Computed values

Q: What does AMSET without the carriers' screening of phonons (r2SCAN's bands fitted to HSE06's, with spin-orbit coupling) give for GeWO4 in P213 (temperature: 600, bands: hse06, carriers: holes, doping: 19)?
A: The AMSET hole drift mobility at T = 600 K is 0.0 cm² V⁻¹ s⁻¹, the second-best-axis μ_p at 600 K computed with AMSET is 0.0 cm² V⁻¹ s⁻¹, the POP share of the total hole scattering rate at 600 K (pure crystal) is 96 %, the Fröhlich scattering rate for holes in the pristine material at 600 K is 1133.9 per ps, the hole mobility at p = 10¹⁹ cm⁻³ and 600 K (AMSET) is 0.0 cm² V⁻¹ s⁻¹ and the AMSET electrical conductivity at 600 K for a hole concentration of 10¹⁹ cm⁻³ is 0.00 S/cm.